According to HSE06 ΔSCF on r²SCAN+rVV10 geometries, an N atom (in C4H13N2OZr; bonded to 2 C and Zr, and to Hf of the surface; one of 2 alike) of the adsorbed product of the step O-Zr(NMe2)3* + H2O → O-Zr(NMe2)2(OH)* + HNMe2 (earlier: Zr(NMe2)4 binds at O-H and loses NMe2 as HNMe2) on hydroxylated m-HfO2(-111) with terminal and bridging OH coverages of 2.3 and 2.3 nm⁻² (θ = 0.76 nm⁻²) (remark: not checked against measurements; the product may have lower forms) has a ΔBE(N 1s) relative to N bound to 2 C and Zr in Zr(NMe2)4(g) of 0.33 eV.